DFT results

a Si vacancy near the interface of Si3N4 on Si(001), 5.5 Å into the Si from interface 2, at a site bonded to 4 Si | TASK (remark: one site in one model; shallow levels aren't counted) | most stable defect charge state with the Fermi energy at the top of the silicon valence band: 0.00 e | q at E_F = E_CBM of Si: -1 e
SiO2 on Si(001) (model 4), Si dangling bond (backed by three Si, a centre of the Pb family) near the interface, 1.3 Å into the Si from interface 1 | DFT-r2SCAN (remark: one site in one model; shallow levels aren't counted) | most stable defect charge state with the Fermi energy at the top of the silicon valence band: 0.00 e | q at E_F = E_CBM of Si: -1 e
Si dangling bond (backed by three Si) near the interface of HfO2/nitrided SiO2 on Si(001), 0.5 Å into the Si from interface 4, the lower (001) face of Si against SiO2 | TASK (remark: one site in one model; shallow levels aren't counted) | most stable defect charge state with the Fermi energy at the top of the silicon valence band: 0.00 e | q at E_F = E_CBM of Si: -1 e